First-principles data

Rh (Fm-3m), substitutional Sc on the Rh site at the 1/2⟨110⟩ edge dislocation, Burgers vector 1/2⟨110⟩, line along ⟨112⟩, glide plane (111), one defect per 9.3 Å of line by GGA-PBEsol => Sc nearest-neighbour distance in bulk 2.7 Å, Löwdin atomic charge on Sc (bulk) 0.28 e
RuAl intermetallic (Pm-3m), scandium on a ruthenium site at an antiphase domain boundary lying on (110), with a shift of 1/2[1-11], after sliding sideways from the ideal structure by r²SCAN => d_min(Sc–X) at the site nearest the fault plane, X = any neighboring atom 2.662 Å, net atomic charge of Sc from Bader analysis, far from the fault 1.42 e, distance between Sc and its closest neighboring atom, far from the fault 2.763 Å, defect relaxation volume away from the fault, in the bulk-like region 8.7 Å3
Co (P63/mmc), Sc at an Co lattice site, (0001)⟨11-20⟩ edge dislocation,, Burgers vector 1/3⟨11-20⟩, line along ⟨1-100⟩, glide plane (0001), one defect per 8.7 Å of line by RPBE => Sc nearest-neighbour distance in bulk 2.61 Å, Löwdin atomic charge on Sc (bulk) 0.00 e, Hirshfeld μ(Sc), bulk site 0.35 μ_B
added Sc atom in a-SiCN:H (H content 39 at.%), charge +3, mean over cells' lowest sites by r²SCAN (remark: this method missed its lab check; the glass is a bond-switching model) => dNN of Sc 2.05 Å
Cu (Fm-3m), substitutional Sc on the Cu site at the 1/2⟨110⟩ edge dislocation, Burgers vector 1/2⟨110⟩, line along ⟨112⟩, glide plane (111), one defect per 8.7 Å of line by GGA-PBEsol => distance between Sc and its closest neighboring atom at the core 2.56 Å, q_Löwdin(Sc) at the dislocation core -0.09 e, separation between the most favourable binding site and the centre of the dislocation core 4.3 Å, excess Voronoi volume of the lowest-energy site, evaluated in the undecorated dislocation core 5.9 %